DFT results

amorphous InGaZnO<sub>4</sub> (a-InGaZnO<sub>4</sub>), O atom (bonded to 1 In, 1 Ga and 1 Zn; to 2 In, 1 Ga and 1 Zn without the defect; 3.44 Å from the defect) at interstitial H (charge -1; as a hydroxyl; nearest metals Zn at 2.6 Å, Ga at 2.7 Å, In at 2.7 Å, Zn at 2.8 Å and Ga at 2.8 Å) / DFT (r2SCAN) (remark: such values missed their lab check; a learned potential made the glass; metals trap two of the electrons, and in HSE06 such forms are almost never as stable as charge +1) / ¹⁷O quadrupolar coupling constant C_Q: 4.41 MHz / electric field gradient asymmetry parameter: 0.30